{"compound": "CsCmO2", "space_group": "P63/mmc", "method": "r2SCAN meta-GGA", "in-plane (ab) electron effective mass [mₑ]": 0.45, "c-axis electron effective mass [mₑ]": 0.77}
{"compound": "Y2NiAs", "space_group": "Amm2", "method": "r2SCAN meta-GGA", "Im ε_inter at ħω = 0.5 eV": 17, "Im ε_inter at ħω = 0.75 eV": 17, "Im ε_inter at ħω = 1 eV": 18, "Im ε_inter at ħω = 1.25 eV": 13, "Im ε_inter at ħω = 1.5 eV": 21, "Im ε_inter at ħω = 2 eV": 15}